Computed values

InGa$_5$N$_6$ (Cm, #8), neutral indium-on-gallium antisite defect ($\mathrm{In_{Ga}}$) (site 5 of 5), 36-atom cell, chemical potentials of the pure elements
functional: MACE-MPA-0 (machine-learned potential)
E$_f$: 1.44 eV

double perovskite La$_2$CrFeO$_6$ (R-3, #148), neutral lanthanum vacancy ($\mathrm{V_{La}}$), 30-atom cell, chemical potentials of the pure elements
functional: PBEsol
E$_f$: 7.75 eV

Sn$_2$GeSiO$_8$ (Cmm2, #35), neutral oxygen vacancy ($\mathrm{V_{O}}$) (site 3 of 4), 24-atom cell, chemical potentials of the pure elements
functional: r²SCAN
remark: doubtful: it includes the strain energy of another functional's geometry
E$_f$: 4.32 eV

NbSSe (P3m1, #156), neutral sulfur vacancy ($\mathrm{V_{S}}$) (site 2 of 4), 36-atom cell, chemical potentials of the pure elements
functional: MACE-MPA-0 (machine-learned potential)
remark: doubtful: it includes the strain energy of another functional's geometry
E$_f$: 2.62 eV

TiPdSi$_2$ (Pmn2$_1$, #31), neutral titanium vacancy ($\mathrm{V_{Ti}}$), 32-atom cell, chemical potentials of the pure elements
functional: PET-OMAD-S (machine-learned potential)
E$_f$: 1.92 eV

HfZrSe$_2$Te$_2$ (P3m1, #156), neutral zirconium-on-hafnium antisite defect ($\mathrm{Zr_{Hf}}$), 24-atom cell, chemical potentials of the pure elements
functional: PBE+D3(BJ)
E$_f$: -0.12 eV

B1 MgO, neutral oxygen vacancy ($\mathrm{V_{O}}$), 32-atom simulation cell, O-rich chemical potentials
functional: SevenNet-0 (machine-learned potential)
E$_f$: 7.19 eV

TiSn$_2$S$_3$Se$_3$ (P3m1, #156), neutral oxygen interstitial defect ($\mathrm{O_{i}}$), 36-atom cell, chemical potentials of the pure elements
functional: PBE+D3(BJ)
E$_f$: -0.50 eV